Calculated properties

cubic La3YO [Pm-3m]
functional: AM05
lowest optical phonon at the zone centre (negative if imaginary): 92.70 cm⁻¹